| Formula | Symmetry | System | Functional | Result |
|---|---|---|---|---|
| PbRhHf | Pnma | on the lattice of HfRhGe | vdW-DF2 | D(E) averaged from about 0.4 eV below to about 0.4 eV above EF 0.472 states/eV per atom |
| Al5Ni2Ru3 | P2/m | +1.5% biaxial strain in the (001) plane | AM05 | D(E) averaged from about 0.2 eV below to about 0.2 eV above EF 0.253 states/eV per atom |